- rhodochrosite (MnCO3): r2SCAN+U formation energy per atom -1.85 eV atom⁻¹; vs measured: formation enthalpy -894 kJ/mol (trigonal, 298 K)
- M'-LuTaO4: r2SCAN+U formation energy per atom -3.62 eV atom⁻¹
- inverse spinel Zn2SnO4 [Imma, orthorhombic]: r2SCAN+rVV10 formation energy per atom -1.77 eV atom⁻¹
- NbMn2B4 [Immm, orthorhombic]: r2SCAN formation energy per atom -0.60 eV atom⁻¹
- Si2Te [R-3m, rhombohedral]: vdW-DF-cx formation energy per atom 0.24 eV atom⁻¹
- rock-salt LiBr [Fm-3m]: r2SCAN+rVV10 formation energy per atom -1.74 eV atom⁻¹; vs measured: formation enthalpy -83.9 kcal/mol (NaCl type, 298 K)
- Sc3GaO6 [R-3, rhombohedral]: r2SCAN formation energy per atom -3.40 eV atom⁻¹
- La2Fe2Se5 [Cmc21, orthorhombic]: r2SCAN formation energy per atom -1.45 eV atom⁻¹
- Rh3Ge5 [P21/c, monoclinic]: r2SCAN formation energy per atom -0.36 eV atom⁻¹
- Pt3Cu4Zn [Immm, orthorhombic]: r2SCAN formation energy per atom -0.26 eV atom⁻¹
- Sc2MgO [R-3m, rhombohedral]: r2SCAN+rVV10 formation energy per atom -1.61 eV atom⁻¹
- DyMnGe [Pnma, orthorhombic]: r2SCAN formation energy per atom -0.71 eV atom⁻¹
- K4BeAs2 [R-3m, rhombohedral]: r2SCAN+rVV10 formation energy per atom -0.55 eV atom⁻¹
- Nd2PdGe3 [Pmm2, orthorhombic]: r2SCAN formation energy per atom -0.90 eV atom⁻¹
- TaNiB2 [Pnma]: r2SCAN formation energy per atom -0.67 eV atom⁻¹
- Sr3Au4Sn4 [Immm, orthorhombic]: r2SCAN formation energy per atom -0.66 eV atom⁻¹
- VS2 [P-6m2, hexagonal]: r2SCAN+rVV10 formation energy per atom -1.05 eV atom⁻¹
- KOsF6 [R-3, rhombohedral]: r2SCAN formation energy per atom -2.41 eV atom⁻¹
- SrMg2UN4 [Fmm2]: r2SCAN formation energy per atom -1.14 eV atom⁻¹
- Ag2GeS3 [Cmc21]: r2SCAN formation energy per atom -0.30 eV atom⁻¹; vs measured: formation enthalpy -198 kJ/mol (298 K, EMF)
- GdTb(PO4)2 [I-4m2, tetragonal]: HSE06 formation energy per atom -3.16 eV atom⁻¹
- Ti6N [P-31m, trigonal]: r2SCAN formation energy per atom -0.60 eV atom⁻¹
- Bi2CuFeO6 [P21/c, monoclinic]: r2SCAN+U formation energy per atom -1.26 eV atom⁻¹
- AgAl3As2Te2 [P-4m2, tetragonal]: r2SCAN formation energy per atom -0.50 eV atom⁻¹